{"compound": "K2AgYCl6", "space_group": "P21/c", "method": "r2SCAN+rVV10 shifted to the HSE06 gap", "photon energy at which the direct absorption coefficient reaches 1 μm⁻¹ [eV]": 5.49, "calculated absorption onset relative to the band gap [eV]": 0.28, "photon energy at which the direct absorption coefficient reaches 10 μm⁻¹ [eV]": 5.63, "α at 589 nm (direct transitions only) [per μm]": 0.00, "ideal solar conversion efficiency of a 0.5 micron thick PV cell without phonon-assisted absorption [%]": 0.0}
{"compound": "Al2 Ba3 O8 Th1", "space_group": "P3̄m1", "method": "r2SCAN shifted to the HSE06 gap", "photon energy at which the direct absorption coefficient reaches 1 μm⁻¹ [eV]": 5.39, "calculated absorption onset relative to the band gap [eV]": 0.06, "photon energy at which the direct absorption coefficient reaches 10 μm⁻¹ [eV]": 6.30, "α at 589 nm (direct transitions only) [per μm]": 0.00, "ideal solar conversion efficiency of a 0.5 micron thick PV cell without phonon-assisted absorption [%]": 0.0}
{"compound": "H3 Na1 O3 Zn1", "space_group": "P4₂bc", "method": "r2SCAN shifted to the HSE06 gap", "photon energy at which the direct absorption coefficient reaches 1 μm⁻¹ [eV]": 5.32, "calculated absorption onset relative to the band gap [eV]": 0.09, "photon energy at which the direct absorption coefficient reaches 10 μm⁻¹ [eV]": 6.01, "α at 589 nm (direct transitions only) [per μm]": 0.00, "ideal solar conversion efficiency of a 0.5 micron thick PV cell without phonon-assisted absorption [%]": 0.0}
{"compound": "Cl1 O4 S1 Sc1", "space_group": "P4/nmm", "method": "r2SCAN shifted to the HSE06 gap", "photon energy at which the direct absorption coefficient reaches 1 μm⁻¹ [eV]": 6.18, "calculated absorption onset relative to the band gap [eV]": 0.34, "photon energy at which the direct absorption coefficient reaches 10 μm⁻¹ [eV]": 6.30, "α at 589 nm (direct transitions only) [per μm]": 0.00, "ideal solar conversion efficiency of a 0.5 micron thick PV cell without phonon-assisted absorption [%]": 0.0}
{"compound": "FrAlF₄·2H₂O", "space_group": "C2/c", "method": "r2SCAN shifted to the HSE06 gap", "photon energy at which the direct absorption coefficient reaches 1 μm⁻¹ [eV]": 8.80, "calculated absorption onset relative to the band gap [eV]": 0.55, "photon energy at which the direct absorption coefficient reaches 10 μm⁻¹ [eV]": 9.42, "α at 589 nm (direct transitions only) [per μm]": 0.00, "ideal solar conversion efficiency of a 0.5 micron thick PV cell without phonon-assisted absorption [%]": 0.0}
{"compound": "F2 O6 Rh1 S2", "space_group": "P1̄", "method": "r2SCAN+rVV10 shifted to the HSE06 gap", "photon energy at which the direct absorption coefficient reaches 1 μm⁻¹ [eV]": 3.78, "calculated absorption onset relative to the band gap [eV]": 0.41, "photon energy at which the direct absorption coefficient reaches 10 μm⁻¹ [eV]": 6.05, "α at 589 nm (direct transitions only) [per μm]": 0.00, "ideal solar conversion efficiency of a 0.5 micron thick PV cell without phonon-assisted absorption [%]": 0.7}
{"compound": "Ag2 O7 S2", "space_group": "C2/m", "method": "r2SCAN shifted to the HSE06 gap", "photon energy at which the direct absorption coefficient reaches 1 μm⁻¹ [eV]": 5.19, "calculated absorption onset relative to the band gap [eV]": 1.12, "photon energy at which the direct absorption coefficient reaches 10 μm⁻¹ [eV]": 6.35, "α at 589 nm (direct transitions only) [per μm]": 0.00, "ideal solar conversion efficiency of a 0.5 micron thick PV cell without phonon-assisted absorption [%]": 0.0}
{"compound": "C₁₄H₂₄Si₂", "space_group": "C2/m", "method": "r2SCAN+rVV10 shifted to the HSE06 gap", "photon energy at which the direct absorption coefficient reaches 1 μm⁻¹ [eV]": 5.68, "calculated absorption onset relative to the band gap [eV]": 0.05, "photon energy at which the direct absorption coefficient reaches 10 μm⁻¹ [eV]": 5.73, "α at 589 nm (direct transitions only) [per μm]": 0.00, "ideal solar conversion efficiency of a 0.5 micron thick PV cell without phonon-assisted absorption [%]": 0.0}
{"compound": "Ag1 Br4 H2 Rb1", "space_group": "I222", "method": "r2SCAN+rVV10 shifted to the HSE06 gap", "photon energy at which the direct absorption coefficient reaches 1 μm⁻¹ [eV]": 4.62, "calculated absorption onset relative to the band gap [eV]": 0.33, "photon energy at which the direct absorption coefficient reaches 10 μm⁻¹ [eV]": 5.41, "α at 589 nm (direct transitions only) [per μm]": 0.00, "ideal solar conversion efficiency of a 0.5 micron thick PV cell without phonon-assisted absorption [%]": 0.0}
{"compound": "CdSnGe2Cl8", "space_group": "P-1", "method": "r2SCAN+rVV10 shifted to the HSE06 gap", "photon energy at which the direct absorption coefficient reaches 1 μm⁻¹ [eV]": 3.67, "calculated absorption onset relative to the band gap [eV]": 0.33, "photon energy at which the direct absorption coefficient reaches 10 μm⁻¹ [eV]": 3.91, "α at 589 nm (direct transitions only) [per μm]": 0.00, "ideal solar conversion efficiency of a 0.5 micron thick PV cell without phonon-assisted absorption [%]": 0.6}
{"compound": "Ag1 H1 I1", "space_group": "C2/m", "method": "r2SCAN+rVV10 shifted to the HSE06 gap", "photon energy at which the direct absorption coefficient reaches 1 μm⁻¹ [eV]": 3.27, "calculated absorption onset relative to the band gap [eV]": 0.01, "photon energy at which the direct absorption coefficient reaches 10 μm⁻¹ [eV]": 4.15, "α at 589 nm (direct transitions only) [per μm]": 0.00, "ideal solar conversion efficiency of a 0.5 micron thick PV cell without phonon-assisted absorption [%]": 2.4}
{"compound": "Co1 F6 K2 Zn1", "space_group": "P4/mmm", "method": "r2SCAN+U shifted to the HSE06 gap", "photon energy at which the direct absorption coefficient reaches 1 μm⁻¹ [eV]": 6.65, "calculated absorption onset relative to the band gap [eV]": 1.54, "photon energy at which the direct absorption coefficient reaches 10 μm⁻¹ [eV]": 7.39, "α at 589 nm (direct transitions only) [per μm]": 0.00, "ideal solar conversion efficiency of a 0.5 micron thick PV cell without phonon-assisted absorption [%]": 0.0}
{"compound": "LiFePO4", "space_group": "Pnma", "method": "r2SCAN+U shifted to the HSE06 gap", "photon energy at which the direct absorption coefficient reaches 1 μm⁻¹ [eV]": 4.88, "calculated absorption onset relative to the band gap [eV]": 0.78, "photon energy at which the direct absorption coefficient reaches 10 μm⁻¹ [eV]": 5.91, "α at 589 nm (direct transitions only) [per μm]": 0.00, "ideal solar conversion efficiency of a 0.5 micron thick PV cell without phonon-assisted absorption [%]": 0.0}
{"compound": "Ca2CrTaO6", "space_group": "P21/c", "method": "r2SCAN+U shifted to the HSE06 gap", "photon energy at which the direct absorption coefficient reaches 1 μm⁻¹ [eV]": 4.67, "calculated absorption onset relative to the band gap [eV]": 0.50, "photon energy at which the direct absorption coefficient reaches 10 μm⁻¹ [eV]": 5.29, "α at 589 nm (direct transitions only) [per μm]": 0.00, "ideal solar conversion efficiency of a 0.5 micron thick PV cell without phonon-assisted absorption [%]": 0.0}
{"compound": "C2 Ca1 O6 Pb1", "space_group": "R3̄", "method": "r2SCAN shifted to the HSE06 gap + SOC", "photon energy at which the direct absorption coefficient reaches 1 μm⁻¹ [eV]": 5.19, "calculated absorption onset relative to the band gap [eV]": 0.15, "photon energy at which the direct absorption coefficient reaches 10 μm⁻¹ [eV]": 5.19, "α at 589 nm (direct transitions only) [per μm]": 0.00, "ideal solar conversion efficiency of a 0.5 micron thick PV cell without phonon-assisted absorption [%]": 0.0}
{"compound": "Tl3ZnBr5", "space_group": "I4/mcm", "method": "r2SCAN shifted to the HSE06 gap + SOC", "photon energy at which the direct absorption coefficient reaches 1 μm⁻¹ [eV]": 3.46, "calculated absorption onset relative to the band gap [eV]": 0.11, "photon energy at which the direct absorption coefficient reaches 10 μm⁻¹ [eV]": 3.76, "α at 589 nm (direct transitions only) [per μm]": 0.00, "ideal solar conversion efficiency of a 0.5 micron thick PV cell without phonon-assisted absorption [%]": 1.5}
{"compound": "Ag2 H1 Ni3 O12 P3", "space_group": "Ima2", "method": "r2SCAN+U shifted to the HSE06 gap", "photon energy at which the direct absorption coefficient reaches 1 μm⁻¹ [eV]": 5.05, "calculated absorption onset relative to the band gap [eV]": 1.37, "photon energy at which the direct absorption coefficient reaches 10 μm⁻¹ [eV]": 5.77, "α at 589 nm (direct transitions only) [per μm]": 0.00, "ideal solar conversion efficiency of a 0.5 micron thick PV cell without phonon-assisted absorption [%]": 0.0}
{"compound": "Nb1 O6 Sn1 Ta1", "space_group": "Cm", "method": "r2SCAN shifted to the HSE06 gap", "photon energy at which the direct absorption coefficient reaches 1 μm⁻¹ [eV]": 3.61, "calculated absorption onset relative to the band gap [eV]": 0.50, "photon energy at which the direct absorption coefficient reaches 10 μm⁻¹ [eV]": 3.68, "α at 589 nm (direct transitions only) [per μm]": 0.00, "ideal solar conversion efficiency of a 0.5 micron thick PV cell without phonon-assisted absorption [%]": 0.7}
{"compound": "Mn1 O5 P1 V1", "space_group": "P1̄", "method": "r2SCAN+U shifted to the HSE06 gap", "photon energy at which the direct absorption coefficient reaches 1 μm⁻¹ [eV]": 3.15, "calculated absorption onset relative to the band gap [eV]": 0.05, "photon energy at which the direct absorption coefficient reaches 10 μm⁻¹ [eV]": 3.97, "α at 589 nm (direct transitions only) [per μm]": 0.00, "ideal solar conversion efficiency of a 0.5 micron thick PV cell without phonon-assisted absorption [%]": 1.7}
{"compound": "K1 Np1 O4 Rb2", "space_group": "C2/m", "method": "r2SCAN shifted to the HSE06 gap", "photon energy at which the direct absorption coefficient reaches 1 μm⁻¹ [eV]": 3.48, "calculated absorption onset relative to the band gap [eV]": 0.11, "photon energy at which the direct absorption coefficient reaches 10 μm⁻¹ [eV]": 3.50, "α at 589 nm (direct transitions only) [per μm]": 0.00, "ideal solar conversion efficiency of a 0.5 micron thick PV cell without phonon-assisted absorption [%]": 1.3}
{"compound": "VO(SeO₃)·H₂O", "space_group": "P1̄", "method": "r2SCAN+U+rVV10 shifted to the HSE06 gap", "photon energy at which the direct absorption coefficient reaches 1 μm⁻¹ [eV]": 3.87, "calculated absorption onset relative to the band gap [eV]": 0.13, "photon energy at which the direct absorption coefficient reaches 10 μm⁻¹ [eV]": 5.48, "α at 589 nm (direct transitions only) [per μm]": 0.00, "ideal solar conversion efficiency of a 0.5 micron thick PV cell without phonon-assisted absorption [%]": 0.2}
{"compound": "C₁₇H₁₉ClN₂O₃", "space_group": "C2", "method": "r2SCAN+rVV10 shifted to the HSE06 gap", "photon energy at which the direct absorption coefficient reaches 1 μm⁻¹ [eV]": 3.92, "calculated absorption onset relative to the band gap [eV]": 0.08, "photon energy at which the direct absorption coefficient reaches 10 μm⁻¹ [eV]": 3.92, "α at 589 nm (direct transitions only) [per μm]": 0.00, "ideal solar conversion efficiency of a 0.5 micron thick PV cell without phonon-assisted absorption [%]": 0.1}
{"compound": "Bi1 Cs2 O8 P1 W1", "space_group": "Ibca", "method": "r2SCAN shifted to the HSE06 gap", "photon energy at which the direct absorption coefficient reaches 1 μm⁻¹ [eV]": 5.48, "calculated absorption onset relative to the band gap [eV]": 0.23, "photon energy at which the direct absorption coefficient reaches 10 μm⁻¹ [eV]": 5.72, "α at 589 nm (direct transitions only) [per μm]": 0.00, "ideal solar conversion efficiency of a 0.5 micron thick PV cell without phonon-assisted absorption [%]": 0.0}
{"compound": "C₁₂H₁₇NS", "space_group": "P2₁", "method": "r2SCAN+rVV10 shifted to the HSE06 gap", "photon energy at which the direct absorption coefficient reaches 1 μm⁻¹ [eV]": 4.48, "calculated absorption onset relative to the band gap [eV]": 0.03, "photon energy at which the direct absorption coefficient reaches 10 μm⁻¹ [eV]": 4.50, "α at 589 nm (direct transitions only) [per μm]": 0.00, "ideal solar conversion efficiency of a 0.5 micron thick PV cell without phonon-assisted absorption [%]": 0.0}
{"compound": "LuGeO3Cl", "space_group": "C2/m", "method": "r2SCAN shifted to the HSE06 gap", "photon energy at which the direct absorption coefficient reaches 1 μm⁻¹ [eV]": 5.98, "calculated absorption onset relative to the band gap [eV]": 0.14, "photon energy at which the direct absorption coefficient reaches 10 μm⁻¹ [eV]": 6.61, "α at 589 nm (direct transitions only) [per μm]": 0.00, "ideal solar conversion efficiency of a 0.5 micron thick PV cell without phonon-assisted absorption [%]": 0.0}
{"compound": "O4 Pb1 Se1", "space_group": "I4₁/a", "method": "r2SCAN shifted to the HSE06 gap", "photon energy at which the direct absorption coefficient reaches 1 μm⁻¹ [eV]": 4.67, "calculated absorption onset relative to the band gap [eV]": 0.21, "photon energy at which the direct absorption coefficient reaches 10 μm⁻¹ [eV]": 4.87, "α at 589 nm (direct transitions only) [per μm]": 0.00, "ideal solar conversion efficiency of a 0.5 micron thick PV cell without phonon-assisted absorption [%]": 0.0}
{"compound": "CsSrLaBr6", "space_group": "P-31c", "method": "r2SCAN+rVV10 shifted to the HSE06 gap", "photon energy at which the direct absorption coefficient reaches 1 μm⁻¹ [eV]": 5.94, "calculated absorption onset relative to the band gap [eV]": 0.06, "photon energy at which the direct absorption coefficient reaches 10 μm⁻¹ [eV]": 6.02, "α at 589 nm (direct transitions only) [per μm]": 0.00, "ideal solar conversion efficiency of a 0.5 micron thick PV cell without phonon-assisted absorption [%]": 0.0}
{"compound": "Cr1 Mg1 O12 P3 Ti1", "space_group": "R3c", "method": "r2SCAN+U shifted to the HSE06 gap", "photon energy at which the direct absorption coefficient reaches 1 μm⁻¹ [eV]": 3.93, "calculated absorption onset relative to the band gap [eV]": 0.12, "photon energy at which the direct absorption coefficient reaches 10 μm⁻¹ [eV]": 4.38, "α at 589 nm (direct transitions only) [per μm]": 0.00, "ideal solar conversion efficiency of a 0.5 micron thick PV cell without phonon-assisted absorption [%]": 0.1}
{"compound": "CH₄FMgNa₃O₇P₂", "space_group": "P2₁/m", "method": "r2SCAN+rVV10 shifted to the HSE06 gap", "photon energy at which the direct absorption coefficient reaches 1 μm⁻¹ [eV]": 7.29, "calculated absorption onset relative to the band gap [eV]": 0.36, "photon energy at which the direct absorption coefficient reaches 10 μm⁻¹ [eV]": 8.54, "α at 589 nm (direct transitions only) [per μm]": 0.00, "ideal solar conversion efficiency of a 0.5 micron thick PV cell without phonon-assisted absorption [%]": 0.0}
{"compound": "SrCaNi(PO4)2", "space_group": "P-1", "method": "r2SCAN+U shifted to the HSE06 gap", "photon energy at which the direct absorption coefficient reaches 1 μm⁻¹ [eV]": 5.21, "calculated absorption onset relative to the band gap [eV]": 0.24, "photon energy at which the direct absorption coefficient reaches 10 μm⁻¹ [eV]": 6.07, "α at 589 nm (direct transitions only) [per μm]": 0.00, "ideal solar conversion efficiency of a 0.5 micron thick PV cell without phonon-assisted absorption [%]": 0.0}
{"compound": "C₁₅H₁₄Cl₂CuN₆O₂", "space_group": "P1̄", "method": "r2SCAN+rVV10 shifted to the HSE06 gap", "photon energy at which the direct absorption coefficient reaches 1 μm⁻¹ [eV]": 3.62, "calculated absorption onset relative to the band gap [eV]": 0.57, "photon energy at which the direct absorption coefficient reaches 10 μm⁻¹ [eV]": 4.87, "α at 589 nm (direct transitions only) [per μm]": 0.00, "ideal solar conversion efficiency of a 0.5 micron thick PV cell without phonon-assisted absorption [%]": 0.9}
{"compound": "H2 Mg1 O7 P2", "space_group": "C2/c", "method": "r2SCAN shifted to the HSE06 gap", "photon energy at which the direct absorption coefficient reaches 1 μm⁻¹ [eV]": 8.37, "calculated absorption onset relative to the band gap [eV]": 0.43, "photon energy at which the direct absorption coefficient reaches 10 μm⁻¹ [eV]": 9.61, "α at 589 nm (direct transitions only) [per μm]": 0.00, "ideal solar conversion efficiency of a 0.5 micron thick PV cell without phonon-assisted absorption [%]": 0.0}